According to ωB97M-V/SMD//B3LYP-D4, the aqueous cleavage of the Si-Br bond of Si(SiH3)3-Br (a cluster model of silicon after a halogen's etch) by water (helped by F⁻) (plus 3 explicit H2O, etchant conc. 1 M, proceeding associatively) (remark: this method missed its lab check; in ωB97M-V/SMD it lies below a neighboring minimum, so is no barrier from that side) has a Gibbs energy of the second transition state relative to the separated reactants (Si-Br breaks and 2 H transfers, 25 °C) of 6.6 kJ/mol.